DFT results

When Sr₂BiGaTe₅ in #36 is calculated with r2SCAN+rVV10, the number of 5s electrons per tellurium atom in filled states is 1.8, the occupied Te 5s band center relative to the valence band maximum is -10.39 eV, the number of 5p electrons per tellurium atom in filled states is 4.7 and the occupied Te 5p band center relative to the valence band maximum is -1.83 eV. We ran r2SCAN+U on NaCaPuCl6 in P-31c and found that its valence band edge splitting ΔEv between spin channels is 1.69 eV and its width of the fully spin-polarized energy window above the CBM is 1.67 eV.